Calculated properties

crystal	case	theory	z − z_mid, with z_mid the mid-plane of the sheet [Å]	Bader charge on the Cd atom [e]	Hirshfeld spin moment of Cd [μB]	M_tot [μB]	r_min(Cd–Se) [Å]	deformation energy of the sheet [eV]
one Cd atom on free-standing monolayer GaSe with one Se vacancy in the upper face	at the transition state for passing through	r2SCAN+rVV10	-5.27	0.04	0.00	0.0	3.59	1.54